First-principles data

| crystal | space group | case | method | remark | Hf-rich equilibrium activation enthalpy of diffusion via V_Hf, with its most stable site as the zero of energy [eV] | activation energy for Hf-vacancy-mediated diffusion at equilibrium under N-rich conditions, referenced to the most stable site [eV] |
|---|---|---|---|---|---|---|
| hafnium mononitride (HfN) | Fm-3m, No. 225 | W solute, chemical potentials bounded by the elemental phases or spontaneous vacancy formation, competing compounds not considered | optB86b-vdW on r²SCAN geometries | the same calculation in r2SCAN missed its lab check | 5.80 | 4.14 |